Simulation summary

Formula, Symmetry, Case, Method, dNN(Ta–Si) at q = 0 [angstrom], dNN(Ta–Si) at q = -1 [angstrom]
zinc-blende GeSi, F-43m, Ta_i center, r2SCAN, 2.42, 2.42